DFT results

## Mg-La-Y compound MgLa3Y2 [P4/mmm, #123], (101) surface, 10.6 Å film
DFT (r2SCAN) results
D(E) averaged from about 0.2 eV below to about 0.2 eV above EF: 1.316 states/eV per atom

## Fe-Pt-Ni compound FePt4Ni3 [I4/mmm, #139], (100) surface, 7.6 Å film
DFT (PBEsol) results
D(E) averaged from about 0.2 eV below to about 0.2 eV above EF: 1.303 states/eV per atom
spin polarisation in the vicinity of the Fermi level: -35.13 %
largest atomic spin magnetic moment: 3.213 Bohr magnetons